Calculated properties

compound; symmetry; method; interband imaginary permittivity ε″ at 0.5 eV; interband imaginary permittivity ε″ at 0.75 eV; interband imaginary permittivity ε″ at 1 eV; interband imaginary permittivity ε″ at 1.25 eV; interband imaginary permittivity ε″ at 1.5 eV; interband imaginary permittivity ε″ at 2 eV
AgAuMgSr; R3m; DFT (r2SCAN); 51; 34; 23; 17; 10; 8.0